Simulation summary

SiO2 (P6222) by non-SCC DFTB (tight binding) => energy relative to the Ima2 structure 2.24 meV/atom
β-NaFeO2-type zinc germanium dinitride by PET-OMAD-S (machine-learned potential) => energy relative to the Ima2 structure -454.5 meV/atom